DFT results

crystal	symmetry	system	functional	remark	result	expt.
BiFeO3	P4mm	-1.6% biaxial strain in the (001) plane	vdW-DF	-	largest spin moment on one atom 3.693 μB	unstrained BiFeO3 (R3c): ordered moment = 3.8 μB (for Fe, approximate)
orthorhombic NiPtCo2Fe4	Amm2	uniaxially strained by -2.4% along [100]	EAM (force field)	doubtful: it relaxed to a cell whose proportions differ from the given one's by over 8%	volume 11.4 Å³ per atom	-